DFT results

According to harmonic transition-state theory on rev-vdW-DF2, the dissociation of adsorbed CH₂CH to adsorbed CH₂ and CH on Sc/Si-terminated ScSi(010) (c < a < b setting) (remark: this method missed its lab check on barriers) has a log10 of the rate constant of the forward reaction in s⁻¹ at 200 °C of -3.3, a log10 of the rate constant of the forward reaction in s⁻¹ at 300 °C of -0.5, a log10 of the rate constant of the forward reaction in s⁻¹ at 400 °C of 1.5 and a lg(k_rev/s⁻¹) at 300 °C, site-normalised, unit coverages of 3.1.